Computed values

With GFN1-xTB (tight binding), we obtain for zinc-blende silicon carbide an energy relative to the R3m structure of -12.22 meV/atom.